First-principles data

| Formula | Space group | Method | Result | measured |
|---|---|---|---|---|
| BaZrAs2 | P63/mmc | r2SCAN+SOC | volume 26.8 Å³/atom | - |
| Y₂Se₃ | R3̄m, #166 | HSE06+D3 | density 4.792 g/cm³; mean distance to the nearest neighbour 2.793 Å; lattice constant a 4.126 Å; lattice constant c 29.25 Å; mean distance from the Y site to its 6 nearest neighbours 2.880 Å | Y2Se3 (Fddd): density = 5.13 g/cm³ |